Calculated properties

Formula  Theory  Remark  Result
F-43m CuCl(100) on P42/nmc HfO2(100)  r²SCAN+rVV10 with HSE06 band edges  -  valence band step from HfO2 to CuCl 3.41 eV; conduction band step from HfO2 to CuCl -0.53 eV
I-42d AgGaSe2(101) on I-42d CuInSe2(101)  r²SCAN+rVV10  not checked against measurements  valence band step from CuInSe2 to AgGaSe2 -0.55 eV; conduction band step from CuInSe2 to AgGaSe2 0.26 eV
AgCu2PS4(110) grown on ScVO4(110)  r²SCAN+rVV10 with HSE06 band edges  -  valence band step from ScVO4 to AgCu2PS4 3.17 eV; conduction band step from ScVO4 to AgCu2PS4 1.52 eV
F-43m AlP(110) on F-43m ZnSe(110)  r²SCAN+rVV10 with HSE06 band edges  -  valence band step from ZnSe to AlP -0.19 eV
I-42m Cu2CdGeTe4(001) on P-4m2 InGaSb2(001) [zincblende (100)]  r²SCAN+rVV10 with HSE06 band edges  -  valence band step from InGaSb2 to Cu2CdGeTe4 -0.66 eV; conduction band step from InGaSb2 to Cu2CdGeTe4 -0.25 eV
MgH2(100) grown on hexagonal MoTe2(0001)  r²SCAN+rVV10 with HSE06 band edges  -  valence band step from MoTe2 to MgH2 -1.83 eV; conduction band step from MoTe2 to MgH2 1.84 eV
BaSnO3(100) grown on LaP(100)  r²SCAN+rVV10 with HSE06 band edges  -  valence band step from LaP to BaSnO3 -3.00 eV; conduction band step from LaP to BaSnO3 -0.49 eV
KrF2(101) grown on ZnSe(110)  r²SCAN+rVV10 with HSE06 band edges  -  valence band step from ZnSe to KrF2 -2.22 eV; conduction band step from ZnSe to KrF2 0.08 eV